Simulation summary

(0001)-oriented α-quartz SiO2 with 2 Cl in place of each of 2.8 O atoms per nm² of its originally bare, siloxane-bridged surface, 1.44 nm² cell / r²SCAN+rVV10 (remark: a rebuilt layer, which a real surface needn't reach; from a provisional projection) / arithmetic mean of the Cl-Si ICOHP over added Cl atoms bonded to 1 Si -8.14 eV / average Cl–Si ICOBI of added Cl atoms coordinated to 1 Si 0.91
clean (110) surface of tungsten, reaction pyrrole → C4H4N* + H* (by C-H scission), 1.13 nm² cell / optB88-vdW//r²SCAN+rVV10 (remark: r2SCAN+rVV10 missed its lab check on barriers) / surface reaction barrier starting from the adsorbed state 0.93 eV / ETS − E(separated reactants) -1.26 eV
monoclinic ZrO2 in P21/c, interstitial O, charge +1, spin 1/2, about C1 symmetry, nucleus: Zr with 8 O at 2.10 to 2.30 Å, 2.19 Å from the atom with the most spin / DD-PBE0 on HSE06 geometries (remark: this charge is never the stable one) / integrated spin magnetization in the atom's Voronoi volume -0.013 electrons
hexagonal VSi2, r2SCAN structure / HSE06 + Boltzmann transport with a constant relaxation time (remark: the same calculation in r2SCAN missed its lab check on Hall coefficients for a constant mean free path) / low-field ordinary Hall constant at 295 K for a field applied along the a direction (positive if hole-like) -3.35 ×10⁻¹⁰ m³/C / initial slope dρ_H/dB of the ordinary Hall resistivity at 295 K for B ∥ c (negative if electron-like) 0.885 ×10⁻¹⁰ m³/C / direction-averaged initial slope dρ_H/dB of the ordinary Hall resistivity at 295 K (negative if electron-like) -1.94 ×10⁻¹⁰ m³/C
bare iridium (111) facet, etch step NF3(g) → F (on 1 Ir) + NF2 (on 1 Ir) (NF3 breaking its N-F bond), 1.02 nm² cell / rev-vdW-DF2//r²SCAN+rVV10 (remark: not checked against measurements) / E(TS) − E(adsorbed state) 0.03 eV / transition-state energy vs. reactants at infinite separation -0.22 eV / reverse barrier 1.62 eV / overall activation energy, taken as the largest climb from any state to a later one 0.03 eV
gaseous SiH3(tBu), name: (tert-butyl)silane / binary-encounter-Bethe (BEB) theory on Hartree-Fock orbitals with an ωB97M-V threshold (remark: not checked against measurements) / ⟨σ_ion v⟩ for Maxwellian electrons at kT_e = 2 eV 2.4e-16 m³/s / ⟨σ_ion v⟩ for Maxwellian electrons at kT_e = 3 eV 2.3e-15 m³/s / ⟨σ_ion v⟩ for Maxwellian electrons at kT_e = 5 eV 1.7e-14 m³/s / ⟨σ_ion v⟩ for Maxwellian electrons at kT_e = 10 eV 9.8e-14 m³/s
a-InGaZnO4 obtained at a quenching rate of 3 K ps⁻¹, O atom (bonded to 1 In and 2 Ga; 2.60 Å from the defect) at interstitial H (charge -1; as a hydroxyl; nearest metals Ga at 2.4 Å, In at 2.6 Å, Ga at 2.7 Å, Ga at 2.9 Å and Zn at 3.1 Å) / DFT-r2SCAN (remark: such values missed their lab check; a learned potential made the glass; metals trap two of the electrons, and in HSE06 such forms are almost never as stable as charge +1) / ¹⁷O C_Q 4.34 MHz / EFG asymmetry parameter η 0.70
NiAl in Pm-3m, Br trapped at a vacancy of Ni, Br next to 8 Al and 6 Ni / DFT-r2SCAN / energy quantum of the softest of the three localised bromine vibrations with the host held fixed 16 meV / intermediate ħω of the three localized Br modes in a rigid host lattice 16 meV / highest Br vibrational frequency ħω in the rigid-lattice approximation 16 meV
Pca2₁ Hf0.5Zr0.5O2 with 3.12% Te on the cation sites, stress-free, one quasi-random Zr16Hf15TeO64 cell / DFT-r2SCAN (remark: not checked against measurements) / K_VRH 208 GPa / arithmetic mean of the Voigt and Reuss shear moduli 110 GPa
amorphous Si3N4 with 4.3 NH2 and 4.3 NH per nm², B atom (in B2H6; bonded to 3 H, and to N of the surface) of reacted B2H6 (rearranged), coverage 0.86 per nm² / r²SCAN ΔSCF on r²SCAN+rVV10 geometries (remark: not checked against measurements; one small patch, and a learned potential made the glass; the surface is metastable, as it has a lower form; other products may be lower) / B 1s core-electron binding energy shift (ΔCEBE) relative to B bound to 4 H and B in an isolated B2H6 molecule -3.45 eV / initial-state B 1s binding energy shift with respect to B bound to 4 H and another B in gaseous B2H6 -1.67 eV / core-hole screening contribution to the B 1s binding energy shift with respect to B bound to 4 H and another B in gaseous B2H6 -1.78 eV
O-loss channel forming VOBr⁻ in DEA to gaseous VO2Br / PBE0-D3(BJ)//ωB97X-D3(BJ) (remark: not checked against measurements) / Eth (thermochemical, 0 K) 3.15 eV
SiH3N(CH3)2 adsorbed on the (110) facet of Mo3Si with Si as the terminating layer / optB88-vdW//rev-vdW-DF2 (remark: the same calculation in rev-vdW-DF2 missed its lab check on binding energies) / Gibbs adsorption energy within the harmonic approximation at 200 °C and 10 Pa -0.62 eV / Gibbs adsorption energy within the harmonic approximation at 300 °C and 10 Pa -0.32 eV / Gibbs adsorption energy within the harmonic approximation at 400 °C and 10 Pa -0.02 eV
monoclinic HfO2 in P21/c, boron-on-oxygen substitution, on the 4e site with 3 Hf + 1 O neighbours at a mean 2.19 Å, with the pure elements as reservoirs / rev-vdW-DF2 with HSE06 band edges (remark: not checked against measurements) / defect formation energy at mid-gap 6.17 eV / q minimizing the formation energy E_f(q) at EF = Eg/2 above the VBM 3 e
amorphous InZnO_x (In/Zn = 1/3), O atom (bonded to 3 In and 1 Zn; 2.47 Å from the defect) at interstitial H (charge -1; as a hydroxyl; nearest metals Zn at 2.4 Å, In at 2.5 Å, Zn at 2.6 Å, In at 2.6 Å and Zn at 2.8 Å) / LAK on r²SCAN geometries (remark: such values missed their lab check; a learned potential made the glass; metals trap two of the electrons, and in HSE06 such forms are almost never as stable as charge +1; includes a lasting rearrangement of the glass) / ¹⁷O C_Q 1.10 MHz
clean (100) surface of TiN, bis(tert-butylimido)bis(dimethylamido)molybdenum adsorbed on a full inhibitor layer of bis(dimethylamino)dimethylsilane (bound by SiMe2(NMe2)2 → SiC4H12N* + C2H6N*; 1.1 per nm²), 1.78 nm² cell, gas at 10 Pa / transition-state theory on optB88-vdW//r²SCAN+rVV10 (remark: not checked against measurements; with estimated vibrations) / log10(equilibrium coverage) of the molecularly adsorbed species at 250 °C, as a fraction of sites and with reactions neglected -6.3
the Σ3 (55-1)/(117)[1-10] asymmetric tilt grain boundary in diamond-cubic Ge / DFT-r2SCAN (remark: from thin grains and few k-points, so it can be tenths of an eV off; the two grains' band edges are offset, which narrows the gap; may depend on the cell's size) / highest occupied state energy referenced to the bulk valence-band maximum -0.02 eV / lowest unoccupied state energy referenced to the bulk conduction-band minimum -0.24 eV
α-Al2O3 in R-3c, Ir on Al's site, neutral, 1e20 defects/cm³, averaged over directions / r²SCAN + T-matrix and Boltzmann transport (remark: this method missed its lab check) / thermal conductivity (lattice part, 200 K) 38.6 W m⁻¹ K⁻¹ / thermal conductivity (lattice part, 400 K) 19.7 W m⁻¹ K⁻¹ / thermal conductivity (lattice part, 600 K) 13.9 W m⁻¹ K⁻¹
amorphous TiO2 with 4.1 OH per 100 Å² of surface, reaction Ru(tmm)(CO)3 → Ru(tmm)(CO)2* + CO (Ru(tmm)(CO)3 = tricarbonyl(trimethylenemethane)ruthenium) at a full inhibitor layer of aniline (bound by aniline + OH* → C6H6N* + H2O; 2.7 per nm²), less one molecule per cell,, 1.46 nm² cell, gas at 10 Pa / transition-state theory on optB88-vdW//r²SCAN+rVV10 (remark: not checked against measurements; an unconfirmed saddle; one patch of a glass that a learned potential made; with estimated vibrations) / log10 of the first-order rate constant for reaction of the adsorbed species, in s⁻¹, at 250 °C -1.1
the gas-phase reaction Rh(MeCp)(cod) + H2 → RhH(cod) + MeCpH, cod: 1,5-cyclooctadiene / transition-state theory on PBE0-D3(BJ) (remark: not checked against measurements; the saddle lies below the separated products; oxidative addition wasn't searched) / log10 k_eff (s⁻¹) per molecule at 100 Pa co-reactant pressure and 200 °C -11.6 / log10 k_eff (s⁻¹) per molecule at 100 Pa co-reactant pressure and 300 °C -8.9 / log10 k_eff (s⁻¹) per molecule at 100 Pa co-reactant pressure and 400 °C -7.0
SiO2 on Si(001) (model 4), Si dangling bond (backed by three Si, a centre of the Pb family) near the interface, 1.3 Å into the Si from interface 1 / TASK (remark: one site in one model; one charge is only metastable; the same calculation in HSE06 failed its lab check) / Et − Ev (+1/0), Si -0.40 eV
an adlayer of atomic Pt on Si-terminated PtSi(011) (axes b < a < c), 1.58 nm² cell / r²SCAN+rVV10//rev-vdW-DF2 (remark: not checked against measurements; the surface itself rearranges; at best metastable in rev-vdW-DF2; lies above a mixture of thinner and denser layers in rev-vdW-DF2) / adlayer formation energy per adsorbate at 5.1/nm², with bulk Pt as the reference state 0.16 eV
La2Pd2Pb intermetallic in P4/mbm, r2SCAN structure / DFT-r2SCAN / Sharvin conductance per unit area through the (001) plane 0.380 ×10¹⁵ S/m² / Sharvin conductance per unit area through the (100) plane 0.336 ×10¹⁵ S/m² / Sharvin conductance per unit area through the (110) plane 0.344 ×10¹⁵ S/m² / Sharvin conductance per unit area through the (101) plane 0.392 ×10¹⁵ S/m² / Sharvin conductance per unit area through the (111) plane 0.395 ×10¹⁵ S/m²
Si(001)/Si4O5N2 system, Si dangling bond (backed by three Si, a centre of the Pb family) near the interface, 0.9 Å into the Si from interface 1 / DFT-HSE06 (remark: one site in one model; one charge is only metastable; this method failed its lab check) / Et − Ev (+1/0), Si -0.16 eV
solute Si(OH)3-NHCH3 in liquid H2O, before any attack on the bond shown by the dash / B3LYP-D4/C-PCM / Si-N bond distance (bond to the leaving group) 1.690 Å
CH3OH* → CH3* + OH* on Ru(10-15) / r²SCAN+rVV10//rev-vdW-DF2 (remark: not checked against measurements) / ΔEr (each adsorbed species calculated separately) -1.49 eV
Mg-doped wurtzite ZnO with Mg on 33.3% of cation sites, stress-free, one quasi-random Zn32Mg16O48 cell, lowest unconstrained path found for polarization reversal in 48 formula units / DFT (LDA) (remark: not checked against measurements; its saddle is one of uniform reversal) / polarization reversal barrier 56.3 meV per formula unit
a-In–Ga–Zn–O with cation ratio In:Ga:Zn = 5:1:3, In atom (bonded to 5 O and 1 H; to 6 O without the defect; 2.06 Å from the defect) at an O vacancy holding two H (charge 0; as two H on metals; the missing O was bonded to 2 In and 1 Zn; nearest metals In at 2.1 Å, In at 2.1 Å, Zn at 2.2 Å, In at 3.2 Å and Zn at 3.2 Å) / DFT-r2SCAN (remark: not checked against measurements; a learned potential made the glass; with the core hole its sign may differ) / initial-state ΔBE(In 1s) vs. the In mean in the defect-free film 0.20 eV / initial-state In 1s core-level binding energy shift relative to the same atom in the defect-free structure 0.45 eV
gaseous MoF5(OH) / PBE0-D3(BJ) / magnitude of the dipole moment 3.02 D / E_HOMO -11.43 eV / calculated HOMO-LUMO separation 6.45 eV / ZPE correction to the electronic energy 66.7 kJ/mol / S°(298 K) 383 J/(mol K) / wavenumber of the strongest IR-active mode in the harmonic approximation 731 cm-1
Cu in Fm-3m, jump of one solute Pd atom into a neighboring Cu vacancy, 2.53 Å jump with fractional vector 0, 0.5, 0.5 / DFT-r2SCAN (remark: not checked against measurements) / forward hop barrier 0.90 eV
reaction Ru(acac)3* → Ru(acac)2* + acac* on Al-terminated RuAl(100) precovered with 1.2 acac per nm², 1.61 nm² cell, acac: acetylacetonate / harmonic transition-state theory on rev-vdW-DF2 (remark: this method missed its lab check on clean surfaces' barriers; the path may rise further; only an estimate, as no saddle converged; may be too fast, as any rise to the separated fragments isn't counted) / log₁₀ of the forward rate constant kf (s⁻¹) at 200 °C 11.9 / log₁₀ of the forward rate constant kf (s⁻¹) at 300 °C 12.0 / log₁₀ of the forward rate constant kf (s⁻¹) at 400 °C 12.0
amorphous GaZnO_x (Ga/Zn = 1/5), O atom (neighbours Ga at 1.77 Å (which has 3 O), Zn at 1.96 Å (4 O), Zn at 2.02 Å (4 O); 1.86 Å from the defect) at an O vacancy (charge +2; the missing O was bonded to 1 Ga and 2 Zn; nearest metals Zn at 2.0 Å, Ga at 2.0 Å, Zn at 2.5 Å, Zn at 3.2 Å and Ga at 3.2 Å) / DFT-r2SCAN (remark: not checked against measurements; a learned potential made the glass; without the cell's charged background, about 0.2 eV higher per unit of positive charge; with the core hole its sign may differ) / initial-state ΔBE(O 1s) vs. the O mean in the defect-free film 0.67 eV / initial-state O 1s core-level binding energy shift relative to the same atom in the defect-free structure 0.94 eV
a-In–Ga–Zn–O with cation ratio In:Ga:Zn = 1:4:1, O atom (bonded to 2 Ga and 2 Zn; 3.61 Å from the defect) at interstitial H (charge -1; as a hydroxyl; nearest metals Ga at 2.4 Å, Ga at 2.4 Å, Ga at 2.5 Å, In at 2.7 Å and In at 2.9 Å) / LAK on r²SCAN geometries (remark: such values missed their lab check; a learned potential made the glass; metals trap two of the electrons, and in HSE06 such forms are almost never as stable as charge +1; includes a lasting rearrangement of the glass) / ¹⁷O C_Q 2.68 MHz